Calculated properties

Task: estimate the DFT-r2SCAN result for dissolved Sn in Pd2Si in P-62m (rich limits set by the pure elements or spontaneous vacancies, ignoring other compounds) (remark: this method missed its lab check; this route is in doubt).
Answer: equilibrium Ea for Pd-vacancy-assisted diffusion from the ground-state site, Pd-rich 5.67 eV and Q (V_Pd mechanism, equilibrium, Si-rich, from the most stable site) 1.53 eV